Formula, Symmetry, Case, Theory, Remark, Result
H interstitial in amorphous InGaZnO4, -, realization no. 5 of the 168-atom cell, HISS, a learned potential made the glass; not checked against measurements, "position of the (+1/-1) defect level below the bottom of the conduction band (energetically most favourable site for each charge, hydride centres only at -1) -0.32 eV; (+1/-1) charge transition level below the conduction band minimum, between the most stable site of each charge state 0.13 eV"
4H-SiC, P63mc, "Cu on Si's site, 4H polytype, charge -1, spin 1, on the hexagonal site of Si, about C3v symmetry, nucleus: Si with 4 C at 1.85 to 1.90 Å, 3.06 Å from the atom with the most spin, mean of 6 alike", DD-PBE0 on HSE06 geometries, not fully relaxed; the isotropic part lacks core polarization, A_iso(²⁹Si) 4.32 MHz; axial component b of the ²⁹Si hyperfine tensor (A∥ = a + 2b) -0.66 MHz
Se + Y system (two neutral atoms in free space), -, most stable electronic state found, scalar-relativistic r2SCAN, -, HOMO eigenvalue at an interatomic distance of 0.3 Å -3.35 eV; HOMO eigenvalue at an interatomic distance of 0.35 Å -3.35 eV; HOMO eigenvalue at an interatomic distance of 0.4 Å -3.24 eV; HOMO eigenvalue at an interatomic distance of 0.45 Å -2.95 eV; HOMO eigenvalue at an interatomic distance of 0.5 Å -3.20 eV; HOMO eigenvalue at an interatomic distance of 0.6 Å -4.43 eV
reaction of the OH⁻ ion with Ge(SiH3)2(OH)-H (a cluster model of SiGe) in water that breaks the Ge-H bond, -, "with 3 extra explicit water molecules and 1 M etchant, via an associative route other than the lowest route identified", ωB97M-V/C-PCM//B3LYP-D4, this method missed its lab check; ωB97M-V's barriers for Ge and SiGe are far above those from measured etch rates, ΔG‡ at 25 °C (maximum rise in G from the reactants or any prior minimum) 98.3 kJ mol⁻¹
NH2/Rh(211), -, periodic surface cell of 1.07 square nanometres, r2SCAN+rVV10//rev-vdW-DF2, the surface itself rearranges; lies above a mixture of thinner and denser layers in rev-vdW-DF2; the slab's lower magnetic state isn't used, "E_form per adsorbate (mean, 13.1 nm⁻², reference states NH3(g), H2(g)) -0.08 eV"
low quartz (SiO2), -, "complex formed by a F interstitial defect and a substitutional C impurity at the O site, charge +1, atom: Si with 3 O at 1.59 to 1.60 Å and 1 C at 1.91 Å, 1.9 Å from the defect", HSE06 ΔSCF on r2SCAN geometries, such values missed their lab check; the frozen core may make Si's shifts 10 to 20% too large, Si 2p binding energy shift with respect to the pristine bulk 1.07 eV
otherwise H-covered Si(001)-2×1, -, "reaction Ge2H5* → GeH* + GeH4(g) (elimination from an adsorbed fragment; the group's GeH3 leaves with one of its own H atoms) at the two atoms of one dimer (Si-Ge2H5 and Si-H), 2.36 nm² cell", ωB97M-V//r2SCAN+rVV10 with a CCSD(T) cluster correction, not checked against measurements, "reaction energy to the separated products 1.73 eV; ΔEr to the adsorbed product state, prior to desorption 1.43 eV; desorption energy of the gas-phase product 0.30 eV"
gas-phase reaction InH2(OMe) → InH3 + HCHO, -, -, transition-state theory on CCSD(T)//PBE0-D3(BJ), not checked against measurements, log10 of the high-pressure-limit rate constant in s⁻¹ at 200 °C -1.2; log10 of the high-pressure-limit rate constant in s⁻¹ at 300 °C 1.3; log10 of the high-pressure-limit rate constant in s⁻¹ at 400 °C 3.1